HSE gives Ca8Pd in Fm-3m a ΔEf of -0.19 eV/atom.